First-principles data

## Pt₃Cu₂Al₁₀ (space group I4/mmm), Co replacing Cu, sublattice concentration 1/4
r²SCAN+rVV10 results
density of states within about 0.4 eV of the Fermi energy: 0.385 states/eV per atom

## RuPt₄NiSi₄ (space group Pm)
vdW-DF3-opt1 results
density of states within about 0.4 eV of the Fermi energy: 0.426 states/eV per atom

## Zr6RhAl2 (space group P-62m)
DFT-LDA results
density of states within about 0.4 eV of the Fermi energy: 1.052 states/eV per atom

## Fe9Al15O32 (space group C2/m), N substituting for O (site 11 of 12), 1 in 32
r²SCAN+rVV10 results
remark: not the ground state
density of states within about 0.4 eV of the Fermi energy: 0.218 states/eV per atom
spin polarization near E_F: -99.99 %
M_tot per cell: 38 μB
highest spin moment of any atom: 3.660 μB

## 2H-silver, substitutional Ta, sublattice concentration 1/36
DFT-LDA results
density of states within about 0.4 eV of the Fermi energy: 0.371 states/eV per atom

## Ti4NbNi3Ge4 (space group Pm)
AM05 results
density of states within about 0.4 eV of the Fermi energy: 0.721 states/eV per atom

## NbPtGe (space group P6̄m2), neutral Ge on the Nb site, 36-atom simulation cell
rev-vdW-DF2 results
density of states within about 0.4 eV of the Fermi energy: 0.617 states/eV per atom

## La₂Pt₄NiGa₃ (space group P4̄m2)
optPBE-vdW results
density of states within about 0.4 eV of the Fermi energy: 0.650 states/eV per atom

## YPt₂Cu (space group P4/mmm), neutral Cu vacancy, 32-atom simulation cell
r²SCAN+SOC results
density of states within about 0.4 eV of the Fermi energy: 0.200 states/eV per atom

## HfMoPt₄Si₆ (space group Pm), Ge replacing Si (next to 2 Hf, 2 Mo and 2 Pt), sublattice concentration 1/12
GGA-PBEsol results
density of states within about 0.4 eV of the Fermi energy: 0.281 states/eV per atom

## SrIrIn₆ (space group Pmma), neutral Sr vacancy, 32-atom simulation cell
r²SCAN+SOC results
density of states within about 0.4 eV of the Fermi energy: 0.300 states/eV per atom

## TiNi₄Cu₃ (space group Fmmm), Ta replacing Ti, sublattice concentration 1/4
GGA-PBEsol results
density of states within about 0.4 eV of the Fermi energy: 0.628 states/eV per atom

## γ-Nb₄N₃ (space group I4/mmm)
SOGGA11 results
density of states within about 0.4 eV of the Fermi energy: 0.403 states/eV per atom

## MgCu₈In₃ (space group P3m1)
r²SCAN+SOC results
density of states within about 0.4 eV of the Fermi energy: 0.244 states/eV per atom

## SrMo₆S₈ (space group R3̄)
r²SCAN results
density of states within about 0.4 eV of the Fermi energy: 0.498 states/eV per atom

## Mg₃PdGa₂Al₃ (space group P31m)
HSE results
density of states within about 0.4 eV of the Fermi energy: 0.290 states/eV per atom

## CaCo₂Si₂N (space group I4/mmm), P replacing N, sublattice concentration 1/5
r²SCAN results
density of states within about 0.4 eV of the Fermi energy: 0.401 states/eV per atom

## TaW₅As₆ (space group Amm2)
HSE results
density of states within about 0.4 eV of the Fermi energy: 0.399 states/eV per atom

## Ta3NbRu2 (space group Amm2)
DFT-LDA results
remark: doubtful: the average over energy may be far from the value at the Fermi level itself, and can even change the other way
density of states within about 0.4 eV of the Fermi energy: 0.794 states/eV per atom

## cubic perovskite BaMoO3 (space group Pm-3m), Cs substituting for Ba, 1 in 8
GGA-PBEsol results
density of states within about 0.4 eV of the Fermi energy: 0.357 states/eV per atom

## Nb₁₃Rh₃ (space group Amm2), Ag replacing Rh (next to 12 Nb and 2 Rh), sublattice concentration 1/6
N12 results
density of states within about 0.4 eV of the Fermi energy: 0.893 states/eV per atom

## ZrCoZn4 (space group Pmma), neutral Zn vacancy (next to 2 Co), 24-atom cell
GGA-PBEsol results
density of states within about 0.4 eV of the Fermi energy: 0.595 states/eV per atom

## TiPo(112̄0) (space group P6₃/mmc), slab thickness = 9.3 Å
GGA-PBEsol results
density of states within about 0.4 eV of the Fermi energy: 1.189 states/eV per atom

## Cu₂VSe₄ (space group P4̄2m)
rev-vdW-DF2 results
density of states within about 0.4 eV of the Fermi energy: 0.661 states/eV per atom